First-principles data

| formula | symmetry | case | functional | electron affinity (EA) [eV] |
|---|---|---|---|---|
| C4H8Cl2NpO3(11-1) | C2/c | terminated by Cl (out of HCl) over H, H (out of HCl) and H, from the bulk band edges | r2SCAN+rVV10 | 6.2 |
| InAgTeS(110) | I2_12_12_1 | terminated by Te over AgIn, from the bulk band edges | r2SCAN+rVV10 | 4.8 |